PBEsol at r²SCAN's lattice run on anatase TiO2 [I41/amd], interstitial H next to interstitial H, charge +2, C2h symmetry finished: 2nd shortest d(H–O) at the defect = 0.991 angstrom, H···O distance from the other of the defect's two H atoms to the nearest acceptor it faces = 2.118 angstrom, minimum H-O bond distance at the defect site = 0.991 angstrom, H···O distance from one of the defect's two H atoms to the nearest acceptor it faces = 2.118 angstrom
PBEsol at r²SCAN's lattice run on rutile GeO₂ [P4₂/mnm], H interstitial, defect charge +1, Cs point symmetry finished: H-O bond distance at the defect site = 1.016 angstrom, H···A distance (A = nearest acceptor faced by the defect H, here O) = 1.824 angstrom
RPBE at r²SCAN's lattice run on alpha-quartz SiO₂ [P3₂21], Sn-for-Si substitution complexed with the H interstitial, defect charge +1, C1 point symmetry finished: H-O bond distance at the defect site = 0.995 angstrom, H···A distance (A = nearest acceptor faced by the defect H, here O) = 2.005 angstrom
PBEsol at r²SCAN's lattice run on HfZrO4 [Pc], Y on Hf's site next to interstitial H, polar orthorhombic phase, Hf and Zr in alternate (001) planes, charge 0, C1 symmetry finished: H-O bond distance at the defect site = 0.991 angstrom, H···A distance (A = nearest acceptor faced by the defect H, here O) = 1.912 angstrom